DFT results

- RuAsTe [P21/c, #14], (001) face, 11.7 Å film: rSCAN (remark: doubtful: it includes the strain energy of another functional's geometry) surface energy σ 1.10 J/m2
- NbTa3C [C2/m, #12], (110) face, 9.4 Å film: HSE12s calculated energy gap 0.00 eV
- SiN2 [Pa-3], As substituting for Si, 1 in 8: LAK (remark: doubtful: it includes the strain energy of another functional's geometry) energy of substitution 6.14 eV
- ordered BaMg0.5Zn1.5Ga2 [P-4m2, #115]: OFR2 density of states N(E) averaged over approximately E_F ± 0.4 eV 0.514 states/eV per atom
- Pt3Ba [R-3m, #166]: r2SCAN+SOC (remark: doubtful) ⟨v_F⟩ 4.977 10⁵ m/s
- ZnCd2Se3 [P3m1, #156], (11-20) face, 6.3 Å film: r2SCAN+rVV10 EA 3.92 eV
- Hf4SiC2 [P21/m], neutral Hf vacancy (3-fold site), 28-atom cell: r²SCAN density of states N(E) averaged over approximately E_F ± 0.4 eV 0.406 states/eV per atom
- ordered Cd0.8Hg0.2S0.6Se0.4 [R3m, #160]: Stillinger-Weber (force field) bulk modulus K 59 GPa
- ZrOsAs [P31m], Al substituting for As (next to 6 Os and 3 Zr), 1 in 9: r²SCAN (remark: doubtful: the cells may differ in a second way, such as a distortion that only some of them made, so their differences needn't come from the stated change) density of states N(E) averaged over approximately E_F ± 0.4 eV 0.411 states/eV per atom
- NaAg2SbBr6 [R3], neutral Na-on-Ag antisite (site 2 of 2), 30-atom cell: DD-RSH-CAM calculated width of the largest electronic gap close to E_F 4.265 eV, calculated energy separation between the highest filled and lowest empty states 4.265 eV
- Cs2Rb2OAt2 [I4/mmm], (100) surface, 14.2 Å film: HSE EA 1.69 eV
- CdBaOS [P63mc, #186]: SevenNet-0 (machine-learned potential) E_form -1.68 eV per atom
- Al2NiO4 [I41/amd, #141], Pt substituting for Al (Pt_{Al}), 1 in 8: PBEsol+DMFT largest persistent d-electron local moment in the paramagnet 1.914 Bohr magnetons, maximum equal-time d-shell moment 1.940 Bohr magnetons
- Zr2ScN3 [P-3m1, #164], (10-10) face, 5.5 Å film: GGA-PBEsol density of states N(E) averaged over approximately E_F ± 0.2 eV 0.630 states/eV per atom
- GeSiN2O [Cc, #9], Ga substituting for Si (Ga_{Si}), 16.7% Ga: PBE0 calculated width of the largest electronic gap close to E_F 4.632 eV, calculated energy separation between the highest filled and lowest empty states 0.000 eV, total spin magnetic moment of the cell 1 Bohr magnetons, highest spin moment of any atom 0.219 Bohr magnetons
- Mo2Nb2O11 [R-3m, #166], vanadium substituting for Mo, 1 in 4: r2SCAN+D3(BJ) total spin magnetic moment of the cell 1 Bohr magnetons, highest spin moment of any atom 0.166 Bohr magnetons
- Cr2TiO4 [C2/c], Nb substituting for Ti, 1 in 4: r²SCAN total spin magnetic moment of the cell 1 Bohr magnetons, highest spin moment of any atom 3.126 Bohr magnetons
- CuAuF6 [R-3, #148], Cd substituting for Au (Cd_{Au}), 1 in 4: GGA-PBEsol calculated energy separation between the highest filled and lowest empty states 0.000 eV
- Ge3Te4 [R-3m, #166], sheet, 2 layers: BEEF-vdW (remark: doubtful) cleavage energy 0.27 J/m2
- Sn4PtIr [P4/mmm, #123], (101) face, 14.8 Å film: PET-MAD-S 1.6 (machine-learned potential) surface energy σ 0.79 J/m2
- Sc2C [P-3m1, #164], Ge substituting for C (Ge_{C}), 5.56% Ge: HSE density of states N(E) averaged over approximately E_F ± 0.4 eV 0.571 states/eV per atom
- ordered LiIn2BiSe0.5S1.5 [C2, #5]: PET-OMAD-S (machine-learned potential) transverse elastic wave velocity in the polycrystal 1.470 km/s, Debye characteristic temperature from elastic data 163.1 K
- Zr3TiRh4 [P4/mmm]: GGA-PBEsol V/N 16.5 Å³/atom
- HfSn2F8, neutral F vacancy defect (Vac_{F}) (site 3 of 3) in a sheet, 33-atom cell: GGA-PBEsol total spin magnetic moment of the cell 1 Bohr magnetons, highest spin moment of any atom 0.125 Bohr magnetons